DFT results

h-BN, Al–C complex (Al_B–C_B), at the experimental lattice parameters, charge state -1 by r2SCAN meta-GGA (remark: such values missed their lab check) => initial-state N 1s core-level binding energy shift relative to the pristine crystal for an atom 1.0 Å from the defect center -0.52 eV, initial-state N 1s core-level binding energy shift relative to the pristine crystal for an atom 1.8 Å from the defect center -2.06 eV, initial-state N 1s core-level binding energy shift relative to the pristine crystal for an atom 2.2 Å from the defect center 0.77 eV, initial-state N 1s core-level binding energy shift relative to the pristine crystal for an atom 2.3 Å from the defect center -2.20 eV, initial-state N 1s core-level binding energy shift relative to the pristine crystal for an atom 3.0 Å from the defect center 0.84 eV, initial-state N 1s core-level binding energy shift relative to the pristine crystal for an atom 3.3 Å from the defect center -1.50 eV
wurtzite GaN (space group P63mc), Sc on Ga's site next to interstitial N, charge -1 by r2SCAN meta-GGA (remark: such values missed their lab check) => initial-state N 1s core-level binding energy shift relative to the pristine crystal for an atom 1.0 Å from the defect center -1.31 eV, initial-state N 1s core-level binding energy shift relative to the pristine crystal for an atom 1.5 Å from the defect center -0.67 eV, initial-state N 1s core-level binding energy shift relative to the pristine crystal for an atom 2.3 Å from the defect center -1.23 eV, initial-state N 1s core-level binding energy shift relative to the pristine crystal for an atom 2.5 Å from the defect center -0.89 eV, initial-state N 1s core-level binding energy shift relative to the pristine crystal for an atom 2.9 Å from the defect center -1.08 eV, initial-state N 1s core-level binding-energy shift relative to the perfect crystal (single atom 3.2 Å from the defect center, lower value of the 2 inequivalent sites at that distance) -0.87 eV
w-AlN, Ca–vacancy complex (Ca_Al–v_N), defect charge of +2 by r2SCAN meta-GGA (remark: such values missed their lab check) => initial-state N 1s core-level binding energy shift relative to the pristine crystal for an atom 5.0 Å from the defect center 1.74 eV